Calculated properties

At the PBE+D3(BJ) level, the (001) surface plane of monoclinic aluminum orthophosphate (P2_1) (t_film = 9.0 Å) shows a surface energy of 1.08 J/m².
According to DFT-PBEsol, the (001) surface plane of Pt2Mo-type VNi2 (t_film = 7.5 Å) has a surface energy of 3.08 J/m².
At the optB88-vdW level, the (11-20) surface plane of rhombohedral CdZnSeTe (R3m) (t_film = 6.4 Å) shows a surface energy of 0.42 J/m².
At the DFT-PBEsol level, the (010) surface plane of CrB-type zirconium monosilicide (t_film = 14.9 Å) (remark: doubtful: it includes the strain energy of another functional's geometry) shows a surface energy of 2.22 J/m².
According to MACE-MPA-0 (machine-learned potential), the (100) surface plane of monoclinic HfTiGe2Si2 (C2) (t_film = 6.6 Å) has a surface energy of 1.45 J/m².
At the PET-OMAD-S (machine-learned potential) level, the (010) surface plane of monoclinic NaLaAg2Zn2 (Cm) (t_film = 9.3 Å) shows a surface energy of 0.81 J/m².
According to PET-MAD-S 1.6 (machine-learned potential), the (111) surface plane of face-centered cubic gold (t_film = 16.5 Å) has a surface energy of 0.83 J/m². When Au (Fm-3m) is measured, the mean surface energy is 1.35 J/m² (solid-vapor interface).
According to DFT-PBEsol, the (110) surface plane of half-Heusler MnPtSb (t_film = 6.5 Å) has a surface energy of 1.23 J/m².